DFT results

Compound	Symmetry	Method	Volume [Å³ per atom]
Y3RuPt2	Cmmm, No. 65	r²SCAN	21